DFT results

GFN1-xTB (tight binding) predicts that a neutral V_S center (next to 3 Nb) in NbWS₂Se₂ (P3m1) (supercell of 24 atoms) has a density of states within about 0.4 eV of the Fermi level of 0.439 states/eV per atom.
rev-vdW-DF2 predicts that a Lu_Hf center in 1T-HfTe₂ (P-3m1) (doped with 11.1% lutetium) has a density of states within about 0.4 eV of the Fermi level of 0.194 states/eV per atom.
r²SCAN gives Rh a density of states within about 0.4 eV of the Fermi level of 1.343 states/eV per atom.
PBE gives Hf₃Rh₃Si₂Ge (P3) a density of states within about 0.4 eV of the Fermi level of 0.571 states/eV per atom.
r²SCAN predicts that an As_S center (next to 2 Mo and 1 Re) in MoReS₂Te₂ (Imm2) (doped with 12.5% arsenic) (remark: doubtful: the average over energy may be far from the value at the Fermi level itself, and can even change the other way) has a density of states within about 0.4 eV of the Fermi level of 0.453 states/eV per atom.
PBEsol predicts that CoNi₂O₃ (P-3m1) has a density of states within about 0.4 eV of the Fermi level of 1.068 states/eV per atom, a spin polarisation near the Fermi level of -40.27 % and a largest spin moment on one atom of 2.237 μB.
PBEsol gives a neutral Sn vacancy in half-Heusler MgAuSn (F-43m) (24-atom cell) (remark: doubtful) a density of states within about 0.4 eV of the Fermi level of 0.351 states/eV per atom.
LDA predicts that AgCuAl (Imm2) has a density of states within about 0.4 eV of the Fermi level of 0.234 states/eV per atom.
optB88-vdW gives a S_Se center (site 1 of 4) in Pt₃Se₄Te₂ (P3m1) (on 1 of 16 sublattice sites) a density of states within about 0.4 eV of the Fermi level of 0.285 states/eV per atom.
PBEsol gives a S_N center in TiN (on 1 of 16 sublattice sites) a density of states within about 0.4 eV of the Fermi level of 0.402 states/eV per atom.
rSCAN gives D023 ZrAl₃ a density of states within about 0.4 eV of the Fermi level of 0.251 states/eV per atom.
PBEsol gives Ti8C5 (R-3m) a density of states within about 0.4 eV of the Fermi level of 0.491 states/eV per atom.